DFT results

We ran GGA-PBEsol on RuN$_2$ (ruthenium nitride) (space group Pnnm) and found that its density of states within about 0.2 eV of the Fermi level is 0.409 states/eV per atom. When the Sr-Zn-Ga compound Sr$_4$Zn$_3$Ga (space group Pmm2) is calculated with r2SCAN+SOC, the density of states within about 0.2 eV of the Fermi level is 0.791 states/eV per atom. We ran AM05 on K2NiF4-type Sr$_2$RuO$_4$ (at p = 5 GPa) and found that its density of states within about 0.2 eV of the Fermi level is 0.464 states/eV per atom. We ran r2SCAN-L on NiS$_2$ (nickel sulfide) (space group P6$_3$mc) ([11-20] axis strained uniaxially by -3.6%) and found that its density of states within about 0.2 eV of the Fermi level is 0.322 states/eV per atom. We ran rSCAN on a sheet of TaS2 (+2.4% uniaxial strain in its plane, at right angles to a shortest lattice vector) and found that its density of states within about 0.2 eV of the Fermi level is 0.792 states/eV per atom. When Ru3RhPt2 (space group P3m1) is calculated with r²SCAN, the density of states within about 0.2 eV of the Fermi level is 1.039 states/eV per atom. We ran GGA-PBEsol on NbB$_4$ (niobium boride) (space group Immm) and found that its density of states within about 0.2 eV of the Fermi level is 0.284 states/eV per atom, its shear modulus (Hill average) is 203.1 GPa, its Young's modulus (Hill average) is 481.6 GPa, its Poisson's ratio (Hill average) is 0.185, its longitudinal speed of sound in a polycrystal is 10.21 km/s and its transverse speed of sound in a polycrystal is 6.346 km/s. When CeZnIn (space group P63/mmc) is calculated with r²SCAN (remark: doubtful: it relaxed to a cell whose proportions differ from the given one's by over 8%), the density of states within about 0.2 eV of the Fermi level is 2.518 states/eV per atom, the spin polarisation near the Fermi level is 82.29 % and the largest spin moment on one atom is 0.813 μB. We ran LDA on Ru$_2$Nb$_2$C$_3$ (ruthenium niobium carbide) (space group C2/m) ((010) plane strained biaxially by +2%, remaining dimensions unchanged) and found that its density of states within about 0.2 eV of the Fermi level is 0.410 states/eV per atom. We ran GGA-PBEsol on Hf$_2$IrSi$_2$ (hafnium iridium silicide) (space group C2/m) (at p = 6 GPa) and found that its density of states within about 0.2 eV of the Fermi level is 0.459 states/eV per atom. When Hf5ZrZn2O2 (space group Amm2) (at 4 GPa) is calculated with r2SCAN+SOC, the density of states within about 0.2 eV of the Fermi level is 0.553 states/eV per atom. We ran LDA on TiZr$_2$N (titanium zirconium nitride) (space group Immm) and found that its density of states within about 0.2 eV of the Fermi level is 0.809 states/eV per atom and its mean Fermi velocity is 2.807 10⁵ m/s. When Cu5Si (space group P-62m) is calculated with LDA, the density of states within about 0.2 eV of the Fermi level is 0.315 states/eV per atom. When Sn$_2$ZrS$_3$Te$_3$ (space group P3m1) is calculated with HSE06, the density of states within about 0.2 eV of the Fermi level is 0.129 states/eV per atom. We ran OFR2 on the Co-Au-Sn compound Co$_2$AuSn$_4$ (space group R-3m) (at p = 5 GPa) and found that its density of states within about 0.2 eV of the Fermi level is 0.479 states/eV per atom. When Sr3Cu2Sn2 (space group Immm) is calculated with AM05, the density of states within about 0.2 eV of the Fermi level is 0.647 states/eV per atom. We ran r²SCAN on ZrTe$_2$ (zirconium telluride) (space group R-3m) and found that its density of states within about 0.2 eV of the Fermi level is 0.211 states/eV per atom and its mean Fermi velocity is 4.288 10⁵ m/s. When the Nb-W compound NbW$_7$ (space group P4/mmm) ([110] axis strained uniaxially by +2.4%) is calculated with r2SCAN-L, the density of states within about 0.2 eV of the Fermi level is 0.364 states/eV per atom. When La$_2$Au$_3$Al$_4$Ge (lanthanum gold aluminum germanide) (space group P-4m2) ([100] axis strained uniaxially by -3%) is calculated with r²SCAN, the density of states within about 0.2 eV of the Fermi level is 0.358 states/eV per atom, the energy relative to the unstrained cell is 5.948 meV/atom and the uniaxial stress, positive in tension is -3.318 GPa. When γ-TiAl (space group P4/mmm) (+0.75% uniaxial strain along [110]) is calculated with LDA, the density of states within about 0.2 eV of the Fermi level is 0.917 states/eV per atom, the mean Fermi velocity is 3.651 10⁵ m/s, the energy relative to the unstrained cell is 0.265 meV/atom and the uniaxial stress, positive in tension is 0.800 GPa. When W3Si2 (space group P4/mbm) (+2% biaxial strain in the (001) plane, other dimensions held) is calculated with HISS+SOC, the density of states within about 0.2 eV of the Fermi level is 0.359 states/eV per atom, the energy relative to the unstrained cell is 21.64 meV/atom and the mean in-plane stress, positive in tension is 11.69 GPa. When the Ca-Pd-In-Sn compound Ca$_2$Pd$_2$InSn$_3$ (space group Cm) is calculated with LDA, the density of states within about 0.2 eV of the Fermi level is 0.384 states/eV per atom. We ran LDA on CaScSb$_2$ (calcium scandium antimonide) (space group I4/mmm) (under biaxial strain of +1.2% in the (001) plane) and found that its density of states within about 0.2 eV of the Fermi level is 0.721 states/eV per atom, its energy relative to the unstrained cell is 1.891 meV/atom and its mean in-plane stress, positive in tension is 1.123 GPa. When the Ca-Sn compound CaSn$_3$ (space group Pm-3m) is calculated with GGA-PBEsol (remark: doubtful), the density of states within about 0.2 eV of the Fermi level is 0.376 states/eV per atom and the mean Fermi velocity is 5.224 10⁵ m/s.